Simulation summary

compound	theory	remark	segregation energy from its most stable site in bulk Ir (negative if bound) [eV]
Cu diffusion along the Σ5 (001) twist grain boundary in fcc Ir	r2SCAN meta-GGA	this method missed its lab check	-0.27